DFT results

Ca3Bi3As2PSe3 in Cm was studied in MACE-MPA-0 (machine-learned potential), where its formation enthalpy equals -0.85 eV/atom.
Within PET-MAD-S 1.6 (machine-learned potential), AgMo5 in C2/m is found to have a formation enthalpy of 0.30 eV/atom.
Within DFT (r2SCAN), a phosphorus-on-oxygen substitution (P_O) in Al2CuO4 spinel (site fraction 1/16) is found to have a density of states within about 0.4 eV of the Fermi energy of 0.178 states/eV per atom, a spin polarization near the Fermi level of -61.61 %, a cell spin magnetic moment of 1.008 μ_B and a largest atomic spin magnetic moment of 0.463 μ_B.
Within DFT (PBEsol), a phosphorus-on-nitrogen substitution (P_N) in NTiW in I41md (site fraction 1/10) is found to have a density of states within about 0.4 eV of the Fermi energy of 0.591 states/eV per atom.
GeMn2Ni5 in Pbam was studied in MVS, where its density of states within about 0.4 eV of the Fermi energy equals 0.437 states/eV per atom, its spin polarization near the Fermi level equals -16.15 % and its largest atomic spin magnetic moment equals 3.639 μ_B.
Within DFT (r2SCAN), Cd2Hg2MgS5 in I-4m2 is found to have a me* of 0.14 mₑ.
Within hybrid DFT (HSE06), the (11-20) face of AsCsZn in P-6m2 (slab thickness = 10.6 Å) is found to have a VBM depth below vacuum of 3.60 eV.
A neutral B interstitial in CaTl3 in Pm-3m (32-atom cell) was studied in DFT (r2SCAN), where its density of states within about 0.4 eV of the Fermi energy equals 0.519 states/eV per atom.
CuAgZnSiS4 in I-4 was studied in PET-MAD-S 1.6+D3(BJ) (machine-learned potential), where its mean atomic volume equals 18.9 A^3/atom.
CN2Ti6 in P42/mnm was studied in PET-MAD-S 1.6 (machine-learned potential) (remark: without LO-TO splitting), where its highest optical phonon frequency at Γ equals 650 cm-1.
Within DFT (r2SCAN), the (10-10) face of Nb in P63/mmc (slab thickness = 9.4 Å) is found to have a surface energy of 2.25 J m-2. As measured, Nb (Im-3m) has a mean surface energy of 2.21 J/m² (at melting point, in vacuum, zero creep).
A neutral Si vacancy in NiSiP2 in P-4m2 (32-atom cell, from the pure elements) was studied in PET-OMat-S (machine-learned potential), where its formation energy E_f equals 2.55 eV.
Within DFT (PBEsol), BeHgS2 in Pmn21 is found to have a formation enthalpy of -0.57 eV/atom.
V4Rh in C2/m was studied in r²SCAN-L, where its density of states within about 0.2 eV of the Fermi energy equals 0.848 states/eV per atom.
Within rVV10, a neutral Ca vacancy in CaTlTeI in R3m (28-atom cell, from the pure elements) (remark: doubtful) is found to have a formation energy E_f of 4.94 eV.
Within HISS, the (110) face of Co2GeNi2Si3 in Fmm2 (slab thickness = 6.6 Å) is found to have a computed E_gap of 0.00 eV.